Computed values

Co7Pd [P-6m2], neutral Co vacancy (VCo) (site 1 of 3), 24-atom supercell by r²SCAN -> density of states within about 0.4 eV of the Fermi level 0.810 states/eV per atom, spin polarisation near the Fermi level -68.79 %, net spin moment of the cell 37.97 μB, largest spin moment on one atom 2.008 μB
Nb2WS6 [C2/m], freestanding sheet, 1L by r2SCAN-L (remark: doubtful: it includes the strain energy of another functional's geometry) -> formation energy -1.0 eV per atom
Zr4Ta4Rh [I4/mmm] by PET-OMat-S (machine-learned potential) -> bulk modulus 134 GPa
ZrRuCoGa [F-43m] by PET-OMat-S (machine-learned potential) -> bulk modulus 179 GPa
Zr4GaC2 [Cmcm], neutral Ga vacancy, 42-atom cell, from the pure elements by GGA-PBEsol -> formation energy 2.7 eV
YScGa [P4/nmm], Sm-for-Y substitution (SmY), 1 in every 8 substituted by GGA-PBEsol -> spin polarisation near the Fermi level 28.69 %, largest spin moment on one atom 5.664 μB
Ba2H2BrCl3 [Pm] by PET-MAD-S 1.6 (machine-learned potential) -> shear modulus (Hill average) 6.40 GPa, Young's modulus (Hill average) 17.99 GPa, highest zone-centre vibration of the computed cell 4434 cm⁻¹, energy of mixing from BaHBr2 and BaHCl2 in the P2/m structure 7.406 meV/atom, Poisson's ratio (Hill average) 0.404, longitudinal speed of sound in a polycrystal 3.281 km/s
TaSn3S8 [P-3m1] by r2SCAN+D3(BJ) -> density of states within about 0.4 eV of the Fermi level 0.175 states/eV per atom